Computed values

Formula & System & Method & Remark & Result \\
\hline
OH-covered SiO2 (101) surface (α-cristobalite model) with 4.9 (Si-O)3Si-OH groups per nm² & etch step (*NH)2(*O)SiF + HF(g) → (*NH)(*O)SiF2···*NH2 (HF adding across the Si-N back bond; NH in place of two of the site's O neighbours), surface area of 1.63 nm² per cell & ωB97M-V//r2SCAN+rVV10 & r2SCAN+rVV10 missed its lab check on barriers; a lower path may exist & activation energy from the adsorbed state 0.92 eV; E_TS relative to the separated reactants 0.47 eV; E_a,rev 0.78 eV \\
otherwise H-passivated Si(001)-(2 × 1) surface & reaction F* + H* → HF(g) (recombinative desorption) at the two atoms of one dimer (Si-F and Si-H), in-plane supercell area of 2.36 nm² & HSE06-D3(BJ)//r2SCAN+rVV10 with a CCSD(T) cluster correction & r2SCAN+rVV10 missed its lab check on barriers; the saddle may be that of another motion & energy barrier 2.96 eV; reverse energy barrier from the product state before desorption 0.01 eV; overall barrier height including desorption, max(E_j − E_i) over all states i and later states j 3.14 eV \\
β-Si3N4(0001) with 6.0 NH2 and 6.0 NH per nm² & reaction N-H* + SiH2I2 → N-SiH2I* + HI (first ligand exchange), 1.50 nm² cell & ωB97M-V//r2SCAN+rVV10 with a CCSD(T) cluster correction & r2SCAN+rVV10 missed its lab check on barriers & activation energy from the adsorbed state 0.23 eV; TS energy vs. separated reactants -0.42 eV; energy barrier of the reverse surface reaction, from adsorbed products 0.57 eV; energetic span δE, max(E_j − E_i) with state j after state i, desorption included 0.74 eV \\
OH/H-terminated Si0.5Ge0.5(100) (OH on Si and H on Ge in each dimer, alternating sides of the row) & etch step (*Ge)(*GeH)(*Si)Si(OH) + H2O(g) → (*Ge)(*Si)Si(OH)2 + *GeH2 (H2O breaking the Si-Ge dimer bond), initial d(Si–O) = 1.66 Å, d(Si–Si) = 2.36 Å, d(Si–Ge) = 2.40 and 2.46 Å at the reacting Si, 2.46 Å bond cleaved, 1.22 nm² supercell & HSE06-D3(BJ)//r2SCAN+rVV10 & r2SCAN+rVV10 missed its lab check on barriers; one random arrangement of the alloy & activation energy from the adsorbed state 1.40 eV; E_TS (relative to separated reactants) 0.78 eV; activation energy of the reverse reaction 1.68 eV \\
amorphous Al2O3 with 7.2 OH per nm² & reaction C5H7O2* + H* → Hacac at a full inhibitor layer of acetylacetone (enol) (bound by Hacac + OH* → C5H7O2* + H2O; 3.6 per nm²), 1.11 nm² cell & HSE06-D3(BJ)//r2SCAN+rVV10 & r2SCAN+rVV10 missed its lab check on layers' densities and losses; one patch of a glass that a learned potential made; the slab has a lower form & energy barrier 1.09 eV; ΔE_r (products adsorbed on the surface) 0.44 eV; energy of reaction to the separated products 0.94 eV; by-product desorption energy 0.50 eV \\
clean Mo(110) surface & reaction MoOF4 → MoF4* + O* at a full inhibitor layer of acetylacetone (enol) (bound by Hacac → C5H7O2* + ½ H2; 3.3 per nm²), A = 1.54 nm² per cell & rev-vdW-DF2//r2SCAN+rVV10 & not checked against measurements; from a constrained structure, not a true saddle; the adsorbed precursor is ionized, so this holds only at about one per cell & activation barrier from the adsorbed state 1.55 eV \\